With r²SCAN on HSE06 geometries, we obtain for a nearest-neighbor Al_Hf–W_Hf pair in baddeleyite-type hafnium dioxide (charge 0, spin 1/2, about C1 symmetry, nucleus: Al with 6 O at 1.85 to 2.18 Å, part of the defect, 3.8 Å from the atom with the most spin) (remark: the isotropic part lacks core polarization) a ²⁷Al isotropic hyperfine coupling constant of 1.90 MHz and a ²⁷Al anisotropic hyperfine constant b (A∥ = a + 2b) of 0.47 MHz.
Calculations on the etch step *Ti + *Br → TiBr(g) (the Ti is an adatom, and takes Br from the terrace) on Ti(0001) with its terrace covered by 0.8 Br per nm² (1.19 nm² cell) with transition-state theory on rev-vdW-DF2//r²SCAN+rVV10 (remark: not checked against measurements; its electronic state is in doubt; r2SCAN+rVV10's magnetism here may be an artefact; the products lie above the transition state; the saddle may be that of another motion) yield a log10 of the rate coefficient for barrier crossing in s⁻¹ at 25 °C of 10.5, a log10 of the rate coefficient for barrier crossing in s⁻¹ at 250 °C of 11.3 and a log10 of the rate coefficient for barrier crossing in s⁻¹ at 600 °C of 11.6.
With ωB97X-D3(BJ), we obtain for the transition state of the gas-phase ligand exchange Rh(hfac)(CO)2 + SiH2Cl2 → RhH(CO)2 + SiHCl2OC(CF3)(CHC(CF3)(O)) (singlet path; hfac: hexafluoroacetylacetonate) an imaginary frequency magnitude of 34 cm^-1, a rhodium–silicon interatomic distance for the additional bond joining the reactants of 2.98 Å, a MBO of the extra Rh–Si bond between the two reactants of 0.18 and a Hirshfeld fragment charge (first reactant) of 0.17 e.
With HSE06 on r²SCAN geometries (VASP), we obtain for Sb on C's site at the intrinsic stacking fault on (111) in C [Fd-3m] (charge 0, with its carrier, as in a heavily doped crystal) (remark: not checked against measurements; the cell has little or no gap) a segregation energy at the site closest to the fault plane (negative = bound) of -0.567 eV.
With finite-field PBEsol, we obtain for those unreacted Si-H bonds that were held in place (14 per cell) around the step H* + H* → H2(g) (with one atom from each of two neighbouring top atoms that aren't dimerised (GeH-H and GeH-H); each site atom also has an outer H) on Si(001)(2×1)-H (2.4 nm² cell) (remark: not checked against measurements; the product may have lower forms; each bond is taken as a local mode) a total IR intensity of their stretching modes after the reaction step (electric field normal to the surface) of 185 km/mol.
Calculations on HBr adsorbed on fluorinated monoclinic ZrO2(001) with 7.5 bridging F per nm² (coverage 0.93 per nm², reacted: split into Br (on Zr) and H (on O), 1 Br-H bond opened) with r²SCAN+rVV10 (remark: not checked against measurements; other products may be lower) yield an E_ads for reactive adsorption from the gas phase (negative if exothermic) of -1.34 eV.
With HSE06 on r²SCAN geometries, we obtain for a Zn atom (bonded to 4 O; 1.51 Å from the defect) at an O vacancy (charge +2; the missing O was bonded to 1 In, 1 Ga and 2 Zn; nearest metals Zn at 1.5 Å, Ga at 2.3 Å, In at 2.4 Å, Ga at 3.2 Å and Zn at 3.3 Å) in reduced-density amorphous InGaZnO4 (ρ = 5.53 g cm⁻³) (remark: such values missed their lab check; a learned potential made the glass) a ⁶⁷Zn NQCC (C_Q) of -17.8 MHz.
With rev-vdW-DF2, we obtain for a 3-atom Sn cluster on 4H-SiC(0001), with one H on each top Si atom (lowest form found, unreacted with the surface) (remark: the same calculation in r2SCAN+rVV10 missed its lab check; the program warned about an electronic state) a per-atom atomisation energy of the adsorbed cluster into gas-phase atoms, leaving the clean slab of 2.00 eV.
With LAK on r²SCAN geometries, we obtain for an O atom (bonded to 2 In and 2 Zn; 3.47 Å from the defect) at an O vacancy holding one H (charge +1; as H on metal; the missing O was bonded to 2 In, 1 Ga and 1 Zn; nearest metals Ga at 1.7 Å, In at 2.2 Å, In at 2.5 Å, Zn at 2.5 Å and Ga at 3.2 Å) in amorphous In-Ga-Zn oxide (In:Ga:Zn = 2:1:3) (remark: such values missed their lab check; a learned potential made the glass) an electric quadrupole coupling constant C_Q of the O-17 nucleus of -2.32 MHz.
With r²SCAN on r²SCAN+rVV10 geometries, we obtain for a C atom (in C8H24GeO2SbSi2; bonded to 3 H and Si; one of 6 alike) of the adsorbed product of the step O-Ge(OMe)3* + Sb(SiMe3)3 → O-Ge(OMe)2(Sb(SiMe3)2)* + SiMe3(OMe) (earlier: Ge(OMe)4 binds at O-H and loses OMe as MeOH) on α-cristobalite SiO2(101) surface with 4.9 single silanol groups per nm² (coverage 0.61 per nm²) (remark: the product may have lower forms; less sure, as electrons probably drifted into a level that the hole pulls down) a C Bader charge (core-hole state, incl. hole charge) of -1.44 e and an adsorbate Bader electron gain in the core-hole state (overstates charge transfer) of 0.06.
With r²SCAN+rVV10, we obtain for a freestanding (001)-oriented film of θ-phase Al2O3 (C2/m, 4 cation layers thick) (indexed on a 11.8 × 2.9 × 5.6 Å cell, bare) (remark: this method missed its lab check; it may have no barrier to the lower form; only metastable) an expansion (+) or contraction (−) of the 1–2 cation layer spacing relative to bulk (numbering starts at the face with the higher vacuum level) of 1.4 %, an expansion (+) or contraction (−) of the 2–3 cation layer spacing relative to bulk (numbering starts at the face with the higher vacuum level) of 1.8 % and an expansion (+) or contraction (−) of the 3–4 cation layer spacing relative to bulk (numbering starts at the face with the higher vacuum level) of 4.1 %.
Calculations on the reaction RuCp2* → Ru(Cp)* + (Cp)* on Ru(10-15) precovered with 8.9 NH per nm² (1.69 nm² cell) with rev-vdW-DF2 (remark: this method missed its lab check on clean surfaces' barriers; it binds differently on the clean surface) yield an ETS(covered) − ETS(clean), both relative to the gas phase of 3.86 eV.